Formula & Case & Theory & Remark & d$_{min}$(Cl_ads-Ti_surf) [angstrom] \\
\hline
Cl2 adsorbed on TiN(111), with a full layer of NH in the places of the next N & coverage 1.08 per nm², reacted: split into 2 × Cl (on Ti), 1 Cl-Cl bond opened & rev-vdW-DF2 & an idealized termination & 2.39 \\